First-principles data

Calculations on tetragonal Ge4MgPt3Sr2 (P-4m2, #115) with r2SCAN yield an E_f of -0.8 eV/atom.